Simulation summary

Within DD-PBE0 on HSE06 geometries, a potassium-on-gallium substitution in beta-gallium oxide (charge -1, spin 1/2, on the Ga site with 6 O at a mean 2.00 Å, about C1 symmetry, nucleus: K with 7 O at 2.29 to 2.99 Å, part of the defect, 2.35 Å from the atom with the most spin) (remark: this charge is never the stable one; the isotropic part lacks core polarization) is found to have an isotropic hyperfine constant a_iso of potassium-39 of 9.40 MHz and an anisotropic ³⁹K hyperfine constant b (A∥ = a + 2b) of 4.84 MHz.